DFT results

| compound | space group | case | method | result |
|---|---|---|---|---|
| Sn4SSe7 | P3m1 | As substituting for Se (site 5 of 7), 1 in 21 | r²SCAN+rVV10 | calculated energy of the lowest unoccupied state relative to the highest occupied state 0.000 eV |
| Sn$_4$Si$_4$C$_5$Ge$_3$ | Pm, #6 | neutral $\mathrm{Ge_{Si}}$ (site 2 of 4), 32-atom supercell, elemental reference states | r2SCAN | defect formation enthalpy ΔH$_f$ 0.71 eV |
| InGa$_3$Se$_2$S$_2$ | P3m1, #156 | neutral $\mathrm{Se_{S}}$ (next to 3 In), simulation box of 32 atoms | PBE0@PBE | calculated largest gap near E$_F$ 2.311 eV; calculated energy of the lowest unoccupied state relative to the highest occupied state 2.311 eV |
| NaIO2F2 | Cmcm | Hg substituting for Na, 1 in 4 | PBEsol | maximum local spin moment 0.409 μB |